DFT results

Fm-3m NaCl(100) on Fm-3m PbTe(100); r²SCAN+rVV10; work of separation: 0.240 J m-2; shortest nearest-neighbour distance across the interface: 3.35 Å; interface dipole potential: -0.279 eV
BiOCl(001) [P4/nmm] on a Cu3NbSe4(110) [P-43m] substrate, coincidence cell 2; r²SCAN+rVV10; work of separation: 0.358 J m-2; shortest nearest-neighbour distance across the interface: 2.27 Å; interface dipole potential: -0.479 eV